{"compound": "Li2TlGaTe4", "space_group": "I-4", "system": "[001] axis strained uniaxially by +1%", "method": "DFT-r2SCAN", "static k value": 11.6}
{"compound": "CaAlTaO5", "space_group": "C2/c", "method": "DFT-PBEsol", "static k value": 31.7}